Simulation summary

Formula; Space group; Functional; Result
Ir4NiOsSb6Ta3Y3; Pmm2; r2SCAN; volume per atom 21.1 Å3/atom
CuAlSiO4; R-3; r2SCAN+U; "volumetric mass density 3.61 g cm⁻³; energy above the convex hull of competing phases 106 meV/atom"
h-boron nitride; P6_3/mmc; DD-r2SCANH; DD-r2SCANH minimum direct gap minus fundamental gap 0.51 eV
AlRhRuZr; P4/nmm; r2SCAN; formation enthalpy -0.97 eV per atom